Relaxed structures from a DFT study of amorphous Ta36Ti24N40; melt-quenched

They can include metastable forms, forms that only their symmetry keeps from distorting, and reference structures, such as a clean host or a free molecule. Many lattices were held, and may come from another functional. Learned potentials proposed many of the starting structures, and made any amorphous part.

A cell of the glass (56 N, 50 Ta and 34 Ti atoms), relaxed in PBEsol with its volume free:
140
Lattice="12.0909 0 0 0 12.0909 0 0 0 12.0909" pbc="T T T"
N 10.817 9.108 0.043
N 4.897 9.431 0.067
Ti 5.282 7.092 0.176
N 10.312 6.304 0.365
N 6.131 3.574 0.625
Ti 4.116 4.389 0.64
N 8.458 4.714 0.614
N 11.559 4.075 0.738
Ta 3.015 8.997 0.754
Ta 8.182 2.652 0.914
Ta 7.855 7.549 0.907
Ta 11.417 2.047 1.09
N 1.202 9.908 1.106
N 3.073 0.121 1.199
Ta 0.362 5.945 1.183
Ti 11.426 10.566 1.333
Ta 6.924 0.133 1.391
Ta 2.327 2.005 1.566
Ta 10.469 7.844 1.692
N 4.948 5.834 1.854
Ta 9.933 4.79 1.977
Ti 6.849 4.949 1.981
Ti 5.444 2.502 2.12
Ta 3.055 6.703 2.103
Ta 5.725 9.746 2.199
N 9.744 2.751 2.309
Ta 8.692 10.154 2.349
N 3.512 3.433 2.475
Ta 1.911 11.134 2.677
Ta 9.717 0.776 2.793
N 7.535 8.459 2.815
Ti 4.275 0.341 2.895
N 1.308 6.158 3.002
Ti 0.699 8.452 3.002
N 10.746 9.379 3.023
N 6.188 0.911 3.208
Ta 5.833 7.247 3.189
N 4.065 10.606 3.31
N 2.377 0.915 3.441
N 6.322 3.698 3.522
Ta 0.359 1.277 3.766
Ta 4.496 4.722 3.785
Ta 8.383 3.313 3.857
Ta 11.566 5.99 3.933
Ti 3.407 8.888 3.899
N 9.955 4.717 4.167
Ta 8.324 6.247 4.165
N 4.032 6.883 4.153
N 1.417 9.977 4.198
Ta 11.409 10.831 4.347
Ta 7.659 12.066 4.319
Ta 2.961 2.542 4.515
Ti 7.302 9.198 4.706
Ta 5.775 2.151 4.839
Ti 2.209 6.457 4.861
N 0.346 7.641 4.92
Ti 10.426 8.282 4.96
N 1.014 2.792 5.159
N 3.03 4.587 5.248
N 6.809 7.25 5.184
Ta 11.237 3.516 5.322
Ta 5.043 10.838 5.268
N 7.843 4.699 5.511
N 0.007 0.236 5.653
Ta 10.077 1.071 5.739
N 3.632 9.314 5.788
Ti 1.472 9.101 5.941
N 7.003 10.827 5.928
Ti 5.101 7.808 6.083
N 10.966 9.739 6.177
Ti 9.683 5.4 6.32
Ta 8.086 2.925 6.594
Ti 1.612 4.179 6.61
Ta 9.007 10.568 6.558
Ta 0.156 6.614 6.739
Ta 3.921 1.053 6.769
Ta 4.455 4.03 6.787
N 4.758 6.041 6.825
Ta 1.02 1.531 6.872
N 5.827 2.343 6.922
N 10.254 7.196 6.889
Ta 8.281 7.784 6.894
Ti 6.735 5.654 6.957
N 2.088 7.437 6.953
Ti 6.679 0.399 7.13
N 11.702 4.713 7.198
Ti 11.879 11.089 7.243
Ta 3.696 10.241 7.559
N 1.637 10.285 7.591
N 6.434 7.76 7.817
Ti 6.419 9.757 7.828
Ti 10.813 8.633 8.048
Ta 10.812 3.115 8.149
Ti 3.332 6.525 8.11
N 2.998 4.552 8.235
N 2.47 1.192 8.3
N 7.896 11.281 8.331
N 8.646 2.907 8.535
Ta 9.71 0.3 8.574
Ti 6.504 3.025 8.791
Ta 1.452 8.534 8.885
Ta 8.748 4.981 8.968
N 11.771 12.077 8.978
N 6.638 5.119 9.132
Ti 1.713 11.634 9.152
Ti 2.53 3.001 9.258
Ta 4.346 0.628 9.43
Ta 0.265 5.483 9.382
Ta 8.703 9.7 9.494
N 4.549 2.615 9.739
N 0.256 3.429 9.749
N 10.443 5.821 9.705
Ti 6.659 7.149 9.668
Ti 4.601 4.785 9.84
N 11.776 8.364 9.885
N 4.536 6.92 10.032
Ta 7.013 11.976 10.122
Ti 4.205 8.883 10.164
Ta 11.798 1.479 10.404
Ta 8.864 2.229 10.413
Ta 11.264 10.4 10.353
N 3.031 11.635 10.607
Ti 10.1 7.549 10.841
N 2.384 8.566 10.857
N 2.996 4.342 11.009
N 8.274 8.31 10.982
Ti 2.73 6.47 11.113
Ta 7.105 4.729 11.22
N 0.778 6.109 11.241
Ti 5.8 2.164 11.308
Ti 10.155 4.593 11.379
Ti 1.16 3.944 11.559
N 7.598 1.1 11.702
Ta 6.895 9.702 11.663
Ti 0.598 8.338 11.757
N 11.467 11.96 11.903
N 1.151 1.872 11.965
Ti 1.492 11.846 11.959
Ta 9.376 11.987 11.951
Ta 4.498 11.563 12.053

A cell of the glass (56 N, 50 Ta and 34 Ti atoms), relaxed in PBEsol with its volume free:
140
Lattice="12.0581 0 0 0 12.0581 0 0 0 12.0581" pbc="T T T"
Ti 10.174 0.456 0.346
Ti 6.388 6.851 0.298
N 4.249 6.5 0.401
Ta 1.128 0.638 0.507
N 8.351 3.571 0.542
Ta 10.436 9.659 0.529
Ti 2.692 10.032 0.465
N 11.816 11.179 0.535
Ti 11.577 5.348 0.676
Ta 6.285 3.438 0.868
Ta 7.33 0.469 1.004
N 5.249 0.026 1.24
Ta 2.82 2.891 1.243
N 0.909 6.589 1.234
Ta 2.685 7.484 1.3
Ti 7.433 9.103 1.43
Ti 8.41 5.293 1.595
Ta 11.925 2.86 1.848
N 10.233 6.346 1.782
N 7.776 7.235 1.764
N 2.138 11.451 1.999
N 6.368 5.061 2.137
Ti 4.381 5.467 2.138
N 9.084 0.476 2.232
Ta 9.068 2.571 2.222
Ti 11.734 7.796 2.251
Ti 0.343 10.525 2.332
N 6.983 2.062 2.472
Ti 5.047 1.535 2.78
Ta 9.292 10.548 2.803
Ta 5.826 10.857 2.783
Ta 1.539 5.311 2.918
N 1.501 3.15 3.045
N 3.171 6.829 3.241
Ta 9.26 7.624 3.219
Ti 1.632 1.031 3.288
Ta 4.655 8.475 3.431
N 8.859 4.153 3.549
Ta 6.636 6.653 3.494
Ta 10.651 5.139 3.566
Ta 10.681 0.788 3.704
Ti 6.886 3.658 3.825
Ta 2.997 10.683 3.758
N 0.194 9.07 3.853
N 4.575 11.959 3.974
Ta 7.772 0.626 4.098
Ta 3.078 3.415 4.312
N 5.094 2.857 4.371
Ti 1.868 7.996 4.471
N 9.553 9.255 4.482
Ta 7.414 9.427 4.633
Ta 0.222 3.127 4.926
N 9.893 6.55 4.915
N 0.245 0.937 4.956
N 6.292 5.313 5.006
Ti 4.11 6.129 4.957
Ta 0.378 10.86 4.969
Ta 9.492 2.932 5.231
N 3.535 8.82 5.316
Ta 11.165 8.132 5.427
Ta 4.199 1.312 5.453
N 7.545 2.335 5.458
N 7.697 11.251 5.717
Ta 5.557 11.192 5.801
Ti 9.716 10.678 5.893
N 3.473 4.578 6.031
Ti 5.408 3.84 6.127
Ta 1.463 5.426 6.126
N 0.977 7.502 6.217
Ta 1.733 0.979 6.337
Ta 5.456 8.575 6.352
Ta 10.408 5.362 6.547
N 7.527 8.285 6.625
Ti 6.933 6.151 6.705
Ta 2.833 10.443 6.718
Ta 10.936 0.858 6.841
N 4.766 6.758 6.784
Ti 7.584 0.936 6.974
N 4.844 2.258 7.204
Ti 2.837 7.667 7.165
N 10.578 9.071 7.379
Ta 2.912 3.253 7.517
Ta 0.167 10.353 7.64
N 9.218 11.855 7.589
Ta 11.919 3.291 7.733
Ti 7.642 10.336 7.71
N 6.051 11.718 7.819
N 6.488 4.582 7.881
N 0.031 5.41 7.933
Ta 8.972 7.685 7.903
Ti 8.594 3.529 8.029
N 8.857 5.642 7.976
Ta 11.962 7.473 8.091
Ti 4.109 0.654 8.157
Ti 4.809 6.042 8.562
Ta 4.898 10.127 8.706
N 7.54 1.882 8.764
N 11.568 11.971 8.762
Ta 1.114 1.18 8.965
Ta 5.614 3.066 8.985
N 1.529 3.28 9.128
N 3.862 4.407 9.237
Ta 1.862 5.462 9.173
N 3.179 7.136 9.178
N 8.348 9.151 9.243
Ti 9.605 0.265 9.454
Ti 2.219 8.98 9.549
N 0.254 9.133 9.492
Ta 10.679 5.206 9.63
Ta 7.566 5.47 9.727
Ti 6.666 8.257 9.726
Ti 10.283 9.17 9.696
Ta 6.515 0.215 9.792
N 10.522 7.224 9.904
N 9.116 3.972 9.976
N 5.742 6.525 10.275
Ti 3.137 2.785 10.366
N 3.875 9.827 10.516
Ta 0.116 10.935 10.541
Ta 2.992 11.761 10.48
Ta 7.825 2.459 10.806
N 6.404 3.976 10.767
N 0.523 5.476 10.829
Ti 4.142 7.804 10.847
N 10.081 10.848 10.823
Ti 8.106 10.342 10.949
Ta 0.641 3.403 11.049
Ti 4.623 4.967 11.13
N 8.264 0.437 11.161
Ta 0.322 7.538 11.191
N 2.2 8.271 11.483
N 8.043 6.027 11.633
Ti 10.106 3.285 11.691
N 6.591 8.801 11.654
Ti 4.877 1.294 11.849
N 2.911 1.276 11.874
Ti 9.593 7.108 11.914
Ta 5.361 10.502 11.892
N 11.584 1.905 11.971
N 4.391 3.247 11.966

A cell of the glass (56 N, 50 Ta and 34 Ti atoms), relaxed in PBEsol with its volume free:
140
Lattice="12.0807 0 0 0 12.0807 0 0 0 12.0807" pbc="T T T"
N 4.082 9.804 0.059
N 10.087 10.254 0.114
Ti 11.963 9.502 0.165
Ta 8.082 10.958 0.247
Ta 10.87 0.024 0.343
Ti 7.347 1.624 0.342
Ta 3.011 7.973 0.388
Ta 5.933 8.823 0.508
Ta 3.877 1.83 0.586
Ti 5.117 11.475 0.806
N 0.57 11.191 1.053
N 9.59 1.532 1.18
N 7.294 5.532 1.245
Ti 9.373 8.738 1.172
N 5.728 2.772 1.346
N 3.142 12.059 1.332
Ta 5.237 6.354 1.391
Ta 0.26 7.087 1.417
Ta 1.42 3.851 1.462
Ta 1.265 0.962 1.662
N 11.683 4.923 1.764
Ta 9.605 5.513 1.833
N 1.966 8.292 2.064
N 11.54 8.905 2.255
Ta 4.08 3.974 2.379
N 2.788 2.23 2.492
Ti 10.905 2.86 2.484
Ta 6.883 4.097 2.612
Ta 9.052 0.376 2.733
Ti 6.063 1.309 2.721
Ta 7.451 7.338 2.683
Ta 7.187 10.315 2.702
Ta 2.799 6.48 2.751
N 9.016 3.895 2.988
Ti 4.636 9.205 2.989
Ti 11.813 10.798 2.957
N 5.411 11.323 2.966
N 8.73 8.985 3.213
N 0.022 1.31 3.288
Ta 3.577 0.062 3.378
N 2.131 4.555 3.384
Ta 10.315 7.725 3.534
Ta 0.22 5.486 3.705
Ta 1.067 8.459 3.886
N 10.316 11.452 3.95
Ta 5.305 6.324 4.086
N 3.155 10.025 4.142
Ta 1.492 2.627 4.21
N 4.881 1.41 4.385
Ta 8.511 2.456 4.418
Ta 8.508 5.396 4.537
N 7.308 7.083 4.863
N 11.729 7.207 4.883
Ti 9.079 10.287 4.934
Ti 6.477 0.114 4.954
N 2.226 0.692 4.951
Ti 11.037 1.035 4.997
Ta 5.622 3.294 5.019
Ta 3.004 5.331 5.257
Ta 1.78 10.886 5.347
Ta 6.526 8.969 5.417
N 3.227 3.305 5.567
Ti 11.11 3.933 5.619
Ta 3.676 8.472 5.576
N 7.126 1.894 5.847
N 0.273 2.262 6.1
Ti 3.641 1.439 6.154
N 9.683 2.377 6.156
N 9.698 5.35 6.217
N 7.605 10.89 6.219
Ta 9.107 7.405 6.346
Ta 0.512 6.372 6.454
N 10.084 9.235 6.482
Ta 6.235 6.158 6.557
N 2.533 6.927 6.58
N 4.907 9.827 6.586
Ti 8.289 3.889 6.922
N 6.161 4.118 6.896
Ti 1.672 3.466 6.989
Ti 8.634 0.718 7.054
N 7.292 8.044 7.196
Ta 11.054 10.908 7.166
Ti 0.993 0.81 7.442
Ti 1.638 8.673 7.411
N 1.176 10.806 7.371
Ta 5.887 2.128 7.524
N 12.057 4.548 7.493
Ta 6.02 11.334 7.564
Ti 8.416 9.789 7.718
Ta 10.863 2.644 7.814
Ta 3.34 10.708 7.77
N 2.504 1.992 7.94
Ti 11.193 8.388 8.088
Ti 10.427 5.507 8.154
Ti 5.564 8.614 8.2
N 4.483 0.385 8.333
N 2.564 4.7 8.335
Ta 3.306 6.514 8.445
N 7.088 0.854 8.544
N 5.413 6.512 8.518
N 9.626 7.353 8.45
N 9.465 11.378 8.481
N 9.405 3.91 8.69
Ta 7.704 6.861 8.945
Ta 6.008 4.474 8.956
N 6.76 10.144 8.987
Ti 3.584 3.238 9.125
Ta 8.123 2.414 9.434
Ti 0.893 4.683 9.415
Ta 10.767 0.635 9.507
Ta 0.746 10.504 9.476
N 0.751 0.665 9.595
Ti 2.717 0.745 9.559
Ti 7.871 11.702 9.811
N 2.793 10.936 9.919
N 11.611 5.939 9.974
Ti 5.494 1.081 10.109
Ta 3.549 9.078 10.052
Ta 1.055 7.459 10.226
N 11.601 8.877 10.166
Ti 10.072 10.161 10.172
N 4.638 4.587 10.517
Ti 8.924 4.739 10.475
N 7.069 5.581 10.457
N 3.157 7.006 10.549
Ti 10.247 7.307 10.481
Ta 7.456 9.015 10.48
Ti 5.236 6.7 10.559
N 3.78 2.047 10.692
Ta 0.782 2.114 11.164
N 8.148 3.197 11.444
N 1.331 4.123 11.399
N 6.537 12.068 11.421
Ta 10.128 2.536 11.596
Ta 6.252 4.173 11.829
Ti 11.531 4.96 11.79
Ta 3.175 5.157 11.831
N 9.678 5.992 11.913
Ti 7.804 6.748 11.917
Ti 2.378 10.956 11.966
